DFT results

Q: What does PBEsol ΔSCF on HSE06 geometries give for an Al atom (bonded to 4 O at 1.72 to 1.78 Å; 3.4 Å from the defect's centre; 0.9 Å into the amorphous InGaZnO4 from the interface) at an O vacancy with added 2 F (charge 0; 0.5 Å into the amorphous Al2O3 from the interface) in a stack of amorphous Al₂O₃/amorphous InGaZnO₄ heterostructure (remark: atoms' shifts narrowly missed their lab check; one small model of the interface; includes a wider rearrangement of the stack; atoms move off their sites; the frozen core made Al's shifts 12% off in test molecules)?
A: The Al 2p binding energy shift with respect to the same atom without the defect is 0.13 eV, the contribution of initial-state effects to the aluminum 2p XPS shift compared with the same atom without the defect is 0.14 eV and the final-state term of ΔEB(Al 2p) relative to the same atom in the defect-free model is -0.01 eV.

Task: estimate the PBEsol ΔSCF on r2SCAN geometries result for a defect pair of a N vacancy and a substitutional Si impurity at the Al site in 2H-AlN (charge 0, atom: Al with 3 N at 1.89 to 1.93 Å, 1.8 Å from the defect) (remark: such values missed their lab check, which had only other elements).
Answer: binding-energy shift of the Al 2p photoemission peak from its position in the defect-free material -0.28 eV

Q: What does PBEsol ΔSCF on r2SCAN geometries give for a defect pair of substitutional As and substitutional Al in diamond cubic Si [Fd3̄m, cubic] (charge 0, atom: Al with 3 Si at 2.41 Å and 1 As at 2.48 Å, part of the defect) (remark: such values missed their lab check, which had only other elements; one k-point can split like atoms by about 0.3 eV)?
A: The ΔEB(Al 2p) relative to Al_Si (q = -1) is 0.75 eV.

Task: estimate the r2SCAN ΔSCF result for a substitutional Te impurity at the O site in sapphire (Al₂O₃) (charge 0, atom: Al with 5 O at 1.76 to 2.25 Å and 1 Te at 2.36 Å, 2.4 Å from the defect) (remark: such values missed their lab check, which had only other elements).
Answer: binding-energy shift of the Al 2p photoemission peak from its position in the defect-free material -0.61 eV, initial-state term of ΔEB(Al 2p) (defective minus perfect crystal) -0.23 eV and ΔEB(Al 2p) due to final-state effects (vs. the pristine host) -0.38 eV

Task: estimate the LAK ΔSCF on r2SCAN geometries result for an added Al atom (bonded to 5 O at 1.84 to 2.02 Å and 1 N at 2.04 Å; 2.0 Å into the amorphous Al2O3 from the electrode's outer plane) at Al on Ti's site (2.0 Å into the amorphous Al2O3 from the electrode's outer plane) in a stack of amorphous Al₂O₃ film with TiN(001) top and bottom electrodes and 5.2 × 10¹⁴ cm⁻² of extra oxygen (remark: atoms' shifts narrowly missed their lab check; one small model of the interface; the stack has a lower, rebuilt form; includes a wider rearrangement of the stack; atoms move off their sites; the shift's zero is unsure by a few tenths of an eV; the frozen core made Al's shifts 12% off in test molecules).
Answer: ΔEB(Al 2p) relative to the mean EB 3 to 5.5 Å from the metal in amorphous Al₂O₃ without the defect 0.07 eV

Q: What does r2SCAN ΔSCF on HSE06 geometries give for an Al atom (bonded to 3 O at 1.78 to 1.88 Å and 1 N at 1.89 Å; 3.5 Å from the defect's centre; 0.9 Å into the amorphous Al2O3 from the interface at the N face (000-1) of Al0.25Ga0.75N) at an O vacancy (charge +2; 2.9 Å into the amorphous Al2O3 from the interface at the N face (000-1) of Al0.25Ga0.75N) in a stack of Al2O3 on Al0.25Ga0.75N(0001) (remark: atoms' shifts narrowly missed their lab check; one small model of the interface; the glass has partly ordered; includes a wider rearrangement of the stack; atoms move off their sites; the frozen core made Al's shifts 12% off in test molecules)?
A: The Al 2p binding energy shift with respect to the same atom without the defect is 1.55 eV.

Task: estimate the HSE06 ΔSCF result for an Al atom (bonded to 4 O at 1.71 to 1.82 Å; 2.8 Å from the defect's centre; 3.0 Å into the amorphous Al2O3 from the interface) at an O vacancy with added H (charge +1; 0.3 Å into the amorphous Al2O3 from the interface) in a stack of amorphous Al2O3 on amorphous SiO2 (remark: atoms' shifts narrowly missed their lab check; one small model of the interface; includes a wider rearrangement of the stack; the frozen core made Al's shifts 12% off in test molecules).
Answer: Al 2p binding energy shift with respect to the same atom without the defect 1.34 eV

Q: What does HSE06 ΔSCF give for an Al atom (bonded to 4 O at 1.81 to 2.04 Å; 1.5 Å from the defect's centre; 1.0 Å into the amorphous Al2O3 from the interface) at an O vacancy (charge 0; 1.0 Å into the amorphous Al2O3 from the interface) in a stack of amorphous HfO₂/amorphous Al₂O₃ heterostructure (remark: atoms' shifts narrowly missed their lab check; one small model of the interface; the frozen core made Al's shifts 12% off in test molecules)?
A: The Al 2p binding energy shift with respect to the same atom without the defect is -0.82 eV.

Q: What does PBEsol ΔSCF on r2SCAN geometries give for a defect pair of the F interstitial and a substitutional Al impurity at the Ga site in hexagonal GaN (charge -1, atom: Al with 1 F at 1.81 Å and 4 N at 1.95 to 1.97 Å, part of the defect) (remark: such values missed their lab check, which had only other elements)?
A: The ΔEB(Al 2p) relative to Al_Ga (q = 0) is -0.29 eV.